DFT results

At the GGA-PBEsol level, I substituting for Se in PdTeSe (P3m1) (1 in 9) shows a D(E) averaged from about 0.4 eV below to about 0.4 eV above EF of 0.451 states/eV per atom. According to WC, hexagonal Ag3AsCa3Sb2 (P-62m) has an average volume per atom of 23 Å3/atom.